formula, symmetry, case, functional, work function [eV]
HgZr₄N₃ (101̄2) surface, "P6₃/mmc, no. 194", -, r²SCAN, 3.0
Cu₂Ga₄(NH₃)₂Se₇ (010) surface, "Imm2, no. 44", -, r2SCAN+rVV10, 1.4
Zr₂As (100) surface, "P4/nmm, no. 129", -, r2SCAN+rVV10, 3.6
PtSi₂ (101) surface, "Cmce, no. 64", -, r²SCAN, 4.8
Ra₃SnO (112̄1) surface, "P6₃/mmc, no. 194", -, r²SCAN, 2.2
W₂Mo₂C₃ (101̄0) surface, "P6₃/mmc, no. 194", -, r²SCAN, 4.9
TcSi (110) surface, "Pm3̄m, no. 221", -, r²SCAN, 4.6
LaCuSb₂ (112) surface, "P4/nmm, no. 129", -, GGA-PBEsol, 4.1
Ag₂Te₂O₇ (010) surface, "Imma, no. 74", -, r²SCAN, 5.8
LaTi3TaN5, Pmmn, (103) surface, r²SCAN, 2.8
Sc2Al2S2F7, I4/mmm, (110) surface, r²SCAN, 4.5
Cu2Sb-type manganese aluminum germanide (111) surface, "P4/nmm, no. 129", -, r²SCAN, 4.5